Calculated properties

Crystal & Symmetry & Case & Method & Remark & Result \\
\hline
Ca$_3$LaH$_9$ & Cm, No. 8 & - & DFT-r2SCAN & - & bulk modulus B$_0$ 48 GPa \\
Hf5In3 & P63/mcm & - & DFT-r2SCAN & - & average volume per atom 22.1 A^3/atom \\
AgVWO$_6$ & P$\bar{1}$, No. 2 & gap: HSE06, wavelength: 380, thickness: 500 & DFT-r2SCAN & - & calculated Kane energy E$_P$ of the lowest direct interband transition 0.01 eV \\
ScCrO$_4$Cl & C2/m, No. 12 & - & DFT-r2SCAN & - & E$_f$ -2.38 eV/atom \\
CuTaO$_3$(10$\bar{1}$0) & R$\bar{3}$c, No. 167 & - & DFT-PBEsol & - & ionization energy 5.06 eV \\
Sc$_2$Ti$_3$CN$_4$ & I4/mmm, No. 139 & - & DFT-r2SCAN & - & G 194 GPa; Young modulus 462 GPa \\
Pb$_{12}$O$_{17}$ & P2/m, No. 10 & - & DFT-r2SCAN & - & ρ 8.96 g/cm3; E$_{coh}$ 3.95 eV/atom \\
Mg$_2$InTaO$_6$ & R3, No. 146 & - & DFT-PBEsol & - & average volume per atom 11.2 A^3/atom \\
A15 Fe & Pm-3n & double counting: fixed, kelvin: 600 & r2SCAN+DMFT at 600 K with a fixed double counting & - & spectral weight on magnetic ions normalised to the total at the poorer edge of the DMFT energy gap, assigned 0 if there is no gap or a broad band sets it 0.00 % \\
TlNiO3 & Pnma & (100) surface & DFT-r2SCAN & - & WF 6.12 eV \\
Cs$_2$Ta$_2$Te$_3$S$_3$ & Cm, No. 8 & - & r2SCAN+rVV10 & - & magnetization M 0.00 μB/atom \\
YZrRh$_2$ & Fm$\bar{3}$m, No. 225 & - & DFT-r2SCAN & - & E$_f$ -0.80 eV/atom \\
Cd$_3$Sb$_2$O$_6$(101) & Pbam, No. 55 & - & DFT-r2SCAN & perhaps lowered by a distortion & specific surface energy 0.48 J/m2 \\
BaLaPt50 & R-3 & - & DFT-r2SCAN & the magnetic order is undecided & max. atomic moment 0.19 μB; net magnetization 0.10 T; magnitude of the spin polarisation P at the Fermi energy 5 %; E(lowest non-FM order) − E(FM) 0.0 meV per magnetic atom \\
Ru$_3$BiSb$_5$(010) & Pc, No. 7 & - & DFT-r2SCAN & on (010), next to Ru & ΔE‡_diss from H$_2$(g) (r²SCAN) 0.3 eV; r2SCAN H$_2$* dissociation barrier 0.95 eV; DFT-r2SCAN transition-state energy for bond cleavage in H$_2$ 0.30 eV; H$_2$ dissociated-state energy with the fragments next to each other (r2SCAN meta-GGA) 0.15 eV \\
Ag4Mg8Al3CrTe16 & P-4m2 & - & DFT-r2SCAN & the magnetic order is undecided & max. atomic moment 3.30 μB; net magnetization 0.03 T; magnitude of the spin polarisation P at the Fermi energy 100 %; E(lowest non-FM order) − E(FM) 0.0 meV per magnetic atom \\